{"compound": "Ni2Ge3O8", "space_group": "C2/m", "system": "(110) surface, 9.8 Å film", "method": "GGA-PBEsol", "surface formation energy [J/m^2]": 1.22}
{"compound": "tetragonal LaPtAuAl2 (100) surface", "space_group": "P4/nmm", "system": "thickness t = 8.7 Å", "method": "PET-OMAD-S (machine-learned potential)", "surface formation energy [J/m^2]": 1.13}
{"compound": "tetragonal ZnIn2SnSb4 (100) surface", "space_group": "I-42m", "system": "thickness t = 6.4 Å", "method": "DFT-LDA", "remark": "doubtful: it includes the strain energy of another functional's geometry", "surface formation energy [J/m^2]": 0.76}
{"compound": "hexagonal TaAgS2 (10-10) surface", "space_group": "P63/mmc", "system": "thickness t = 5.7 Å", "method": "HSE", "remark": "doubtful: it includes the strain energy of another functional's geometry", "surface formation energy [J/m^2]": 1.06}
{"compound": "NiSbTe", "space_group": "P213", "system": "(001) surface, 9.4 Å film", "method": "MS-PBEl", "remark": "doubtful: it includes the strain energy of another functional's geometry", "surface formation energy [J/m^2]": 0.46}
{"compound": "Au2Ag3", "space_group": "Fdd2", "system": "(010) surface, 10.5 Å film", "method": "EAM (force field)", "remark": "doubtful: the cells may differ in a second way, such as a distortion that only some of them made, so their differences needn't come from the stated change", "surface formation energy [J/m^2]": 0.99}
{"compound": "orthorhombic Ti3PN (110) surface", "space_group": "Cmcm", "system": "thickness t = 12.1 Å", "method": "HSE", "remark": "doubtful: it includes the strain energy of another functional's geometry", "surface formation energy [J/m^2]": 2.41}
{"compound": "rhombohedral BaSrF2 (11-20) surface", "space_group": "R-3m", "system": "thickness t = 8.8 Å", "method": "r2SCAN-L", "remark": "doubtful: it includes the strain energy of another functional's geometry", "surface formation energy [J/m^2]": 0.41}
{"compound": "cubic Ba2IrO6 (110) surface", "space_group": "Fm-3m", "system": "thickness t = 11.4 Å", "method": "GGA-PBEsol", "surface formation energy [J/m^2]": 0.39}
{"compound": "AmCl3", "space_group": "P63/m", "system": "(0001) surface, 8.2 Å film", "method": "GGA-PBEsol", "surface formation energy [J/m^2]": 0.32}
{"compound": "ScBiO4", "space_group": "P2/c", "system": "(001) surface, 5.3 Å film", "method": "HISS", "remark": "doubtful: it includes the strain energy of another functional's geometry", "surface formation energy [J/m^2]": 1.32}
{"compound": "tetragonal SrAg2Zn2 (100) surface", "space_group": "P4/nmm", "system": "thickness t = 4.5 Å", "method": "GGA-PBEsol", "surface formation energy [J/m^2]": 0.81}